Calculated properties

PF3_ads on cobalt (0001); detailed balance with unit sticking on RPBE//rev-vdW-DF2 (remark: the same calculation in rev-vdW-DF2 missed its lab check on binding energies); log10 of the desorption rate constant in s⁻¹ (200 °C) 8.3; log10 of the desorption rate constant in s⁻¹ (300 °C) 9.7; log10 of the desorption rate constant in s⁻¹ (400 °C) 10.6
TiSi2 (Cmcm), interstitial P; r2SCAN + defect scattering theory (remark: not checked against measurements; a host atom left its site as it relaxed; another form has nearly the same energy); residual resistivity in the dilute limit (averaged over directions) 70.3 μΩ cm per at.%; residual resistivity in the dilute limit (along a) 42.4 μΩ cm per at.%; residual resistivity in the dilute limit (along b) 127 μΩ cm per at.%; residual resistivity in the dilute limit (along c) 41.2 μΩ cm per at.%
an O vacancy in amorphous In-Ga oxide (In:Ga = 1:1), 180-atom sample no. 4, Fermi level at the conduction band minimum, against ½O2; HSE06 (remark: a learned potential made the glass; not checked against measurements; corrected for the glass's own relaxation); formation energy at the most stable site (charge +2) 2.08 eV
H-covered Ge(100)-(2×1) at 1 ML (one H per dimer atom), reaction Ge-H* + Hf(NEtMe)4 → Ge-Hf(NEtMe)3* + HNEtMe (ligand exchange on a hydrogen-ended surface), 1.28 nm² slab cell; transition-state theory on ωB97M-V//r2SCAN+rVV10 (remark: not checked against measurements; a lower path may exist); log10 of the rate constant of crossing the barrier in s⁻¹ (from the adsorbed state, 100 °C) 4.9; log10 of the rate constant of crossing the barrier in s⁻¹ (from the adsorbed state, 200 °C) 6.5; log10 of the rate constant of crossing the barrier in s⁻¹ (from the adsorbed state, 300 °C) 7.5; log10 of the rate constant of crossing the barrier in s⁻¹ (from the adsorbed state, 400 °C) 8.2
erbium-doped ZrO2 in the polar Pca2_1 phase, Er on 12.5% of cation sites with compensating V_O on 3.12% of O sites, fully relaxed, single Zr28Er4O62 SQS; PBEsol (remark: a more distorted form of the stress-free polar phase is lower); mean static permittivity (at fixed strain) 26.3; static permittivity along the long axis a (at fixed strain) 21.7; static permittivity along b (at fixed strain) 26.7; static permittivity along the polar axis c (at fixed strain) 30.4
reaction Ru(Me-amd)2(CO)2* + H* → Ru(Me-amd)(CO)2* + HMe-amd* on Ru(10-15), HMe-amd: N,N'-dimethylacetamidine, Me-amd: N,N'-dimethylacetamidinate; harmonic transition-state theory on r2SCAN+rVV10//rev-vdW-DF2 (remark: the same calculation in rev-vdW-DF2 missed its lab check on barriers; a lower path, on which other bonds change too, may exist; only an estimate, as no saddle converged; further bonds break past the saddle); log10 of the forward rate constant in s⁻¹ (200 °C, per site at unit coverages) 0.6; log10 of the forward rate constant in s⁻¹ (300 °C, per site at unit coverages) 3.0; log10 of the forward rate constant in s⁻¹ (400 °C, per site at unit coverages) 4.7; log10 of the backward rate constant in s⁻¹ (300 °C, per site at unit coverages) -7.5
a-InGaZnO (In:Ga:Zn = 3:1:2), O atom (bonded to 4 In at 2.08 to 2.23 Å), pristine, quenched model 2; r2SCAN with semicore states (remark: such values missed their lab check; a learned potential made the glass); quadrupole coupling C_Q of ¹⁷O 1.12 MHz
C (#227), substitutional Mg impurity (MgC), charge +1, spin 3/2, about Td symmetry, nucleus: Mg with 12 C at 1.87 to 2.56 Å, part of the defect, 1.87 Å from the atom with the most spin; r2SCAN on HSE06 geometries (remark: the isotropic part lacks core polarization); isotropic ²⁵Mg hyperfine coupling a 9.04 MHz; axial ²⁵Mg hyperfine coupling b (A∥ = a + 2b) 0.00 MHz
a-InGaZnO (In:Ga:Zn = 2:1:2), Zn atom (bonded to 4 O at 1.94 to 2.08 Å) (the lower in coupling of 2 such), pristine, quenched model 1; r2SCAN with semicore states (remark: such values missed their lab check; a learned potential made the glass); quadrupole coupling C_Q of ⁶⁷Zn 17.6 MHz
Si0.5Ge0.5(100)-(2×1) with the single dangling bond of every dimer atom passivated by H, band of the symmetric N-C stretch of CH3 bonded to N (mixed with the rock of CH3 bonded to N; 3 modes per cell) at the reacting site after the step Si-H* + Hf(NMe2)4 → Si-Hf(NMe2)3* + HNMe2, lateral cell size 1.2 nm²; r2SCAN+rVV10 (remark: not checked against measurements; this method's intensities are noisy on Si and Ge, and weak ones by twofold or more; one random arrangement of the alloy; the product may have lower forms); infrared intensity (per cell, field normal to the surface) 14 km/mol
RuAl (Pm-3m), free-standing 1.9 nm thick (110) film, 9 atomic layers, with 7.9 F atoms/nm² adsorbed in an ordered layer on the top face; r2SCAN; relaxed interlayer spacing (layers 1 and 2 from the top) 2.076 Å; relaxed interlayer spacing (layers 2 and 3 from the top) 2.099 Å; relaxed interlayer spacing (layers 3 and 4 from the top) 2.117 Å
β-Si3N4(0001), surface coverage 6.0 NH2 nm⁻² and 6.0 NH nm⁻², reaction N-H* + AlCl3 → N-AlCl2* + HCl (first ligand exchange), 1.50 nm² slab cell; transition-state theory on RPBE//r2SCAN+rVV10 (remark: r2SCAN+rVV10 missed its lab check on barriers; the products lie above the transition state; the saddle may be that of another motion); log10 of the rate constant of crossing the barrier in s⁻¹ (from the adsorbed state, 100 °C) -5.7; log10 of the rate constant of crossing the barrier in s⁻¹ (from the adsorbed state, 200 °C) -1.7; log10 of the rate constant of crossing the barrier in s⁻¹ (from the adsorbed state, 300 °C) 0.9; log10 of the rate constant of crossing the barrier in s⁻¹ (from the adsorbed state, 400 °C) 2.7
Mg-doped wurtzite ZnO with Mg on 25% of cation sites, fully relaxed, single Zn36Mg12O48 SQS; PBEsol (remark: not checked against measurements); lattice constant a 3.240 Å; lattice constant c 5.189 Å
reaction Ir(MeCp)(cod)* → Ir(cyclo[C(CH2)CHCHCHCH])(cod)* + H* on Ir(111), cod: 1,5-cyclooctadiene; harmonic transition-state theory on RPBE//rev-vdW-DF2 (remark: the reactant is unbound in this method, so this means little); log10 of the forward rate constant in s⁻¹ (200 °C) 6.7; log10 of the forward rate constant in s⁻¹ (300 °C) 7.8; log10 of the forward rate constant in s⁻¹ (400 °C) 8.6
the gas-phase reaction Pd(hfac)2 + H2 → PdH(hfac) + Hhfac, hfac: hexafluoroacetylacetonato; r2SCAN-D4//PBE0-D3(BJ) (remark: not checked against measurements); reaction enthalpy at 298 K 168.4 kJ/mol
bare Cu(111), Cl atom (bonded to 3 Cu of the surface; one of 2 alike) of reacted SOCl2 (split into OS (on Cu) and 2 × Cl (on Cu)), coverage 1.14 per nm²; r2SCAN ΔSCF on r2SCAN+rVV10 geometries (remark: other products may be lower); core-level Cl 2p3/2 binding energy (from the Fermi level, calibrated to one measured line) 198.25 eV